First-principles data

- IrSCl (Pmmn): r2SCAN+rVV10, averaged at 300 K average hole effective mass 0.18 mₑ
- MoCaN2 (R-3m, #166): a learned potential, which relaxed it where DFT didn't MLIP-optimized volume 11.39 Å3/atom, MLIP formation energy of the MLIP-relaxed structure -0.769 eV/atom, energy above hull (E_hull) from relaxation with only a machine learning interatomic potential 169 meV per atom
- niobium dioxyfluoride (Cmmm, #65): r²SCAN heat of formation -2.98 eV/atom
- ZnBeSc (Imma, #74): GGA-PBE atomic volume 14.9 Å3/atom
- Sn2InBr5 (I4/mcm, #140): r²SCAN heat of formation -0.81 eV/atom
- copper(I) dicyanamide (Cmcm, #63): optB86b-vdW heat of formation 0.31 eV/atom
- thallium(I) orthophosphate (P63, #173): r2SCAN+rVV10 atomic volume 18.6 Å3/atom
- Li6TiSi2O9 (Cmc21): r²SCAN net magnetization 0.00 μ_B/atom
- NbTaRb2O6 (C2/m, #12): r²SCAN net magnetization 0.00 μ_B/atom
- Cu4NaS4 (P-3m1, #164): linear response in PBEsol electron-phonon mass enhancement parameter λ 0.22
- InNaS2 (Pna21, #33): r²SCAN heat of formation -1.07 eV/atom
- Ni2Al (P-3m1): r²SCAN spin polarization of the current (negative for minority spin) 0.0 %, lowest intraband plasma frequency over all polarization directions 5.40 eV, ωp (maximum over directions) 5.70 eV, average ρλ product 8.3 10⁻¹⁶ Ω m², resistivity–mean free path product along the most favorable axis 7.7 10⁻¹⁶ Ω m², highest ρλ among the transport axes 8.5 10⁻¹⁶ Ω m²